formula; symmetry; functional; bulk modulus B [GPa]
Zr4O2N3; R-3m, No. 166; r²SCAN; 163